Simulation summary

[PBEsol] AlBNP (space group R3m), (11-20) facet, 6.3 Å thick film: E_vac − E_CBM = 3.95 eV
[PBEsol] As₂In₄PSb (space group Pmm2): ω_max(Γ) of the simulation cell = 301.2 1/cm, ΔH_mix relative to In₄PSb₃ (Pmm2) and In₄PAs₃ (Pmm2) = 5.842 meV atom⁻¹
[PBEsol] β-Ge₃N₄, V_Ge (q = 0) center, 28-atom cell, Ge-rich growth conditions: energy of formation = 9.42 eV
[HSEsol] Cr₂F₅ (space group C2/c), V_Cr (q = 0) center (4-fold site), 28-atom supercell (remark: doubtful): calculated largest gap near E_F = 2.106 eV
[PBE] Sc2Ge2S5, N substituting for S (next to 6 Ge) in a sheet, 5% N: distance between the outermost atomic planes = 12.26 Å, average distance from the dopant site to its 6 nearest neighbors = 2.498 Å, relative variation of the area per atom = -0.548 %
[PBEsol] CuTe, V_Te (q = 0) center in a sheet, 32-atom supercell (remark: doubtful): workfunction = 4.57 eV
[LDA] AlGa₂Li₃O₆ (space group C2/m), (100) facet, 8.6 Å thick film: nearest-neighbor distance averaged over all atoms = 1.893 Å, distance between the top and bottom atomic planes of the slab = 7.133 Å, shortest interatomic distance = 1.746 Å
[vdW-DF-C09] CdI2-type PtSe₂: formation energy = -0.30 eV atom⁻¹
[LDA] CSi₃ (space group R3m), B_C center, dopant: B, 25% (remark: doubtful): near-Fermi-level density of states (DOS, window half-width ≈ 0.4 eV) = 0.167 states/eV per atom
[PBE] CaCd₂P₂ (space group P-3m1), (11-20) facet, 4.3 Å thick film: ionisation energy = 4.69 eV
[LDA] BaGe3 (space group P63/mmc) (remark: doubtful: the k-mesh, or the interpolation on it, may be too coarse): V/N = 24.1 Å3/atom
[r2SCAN] Ge3Si3N8 (space group P31c), neutral N vacancy (next to 1 Ge and 2 Si), 28-atom cell: mean outward NN displacement Δr around the defect = -0.058 Å, maximum host-atom displacement Δr_max = 0.222 Å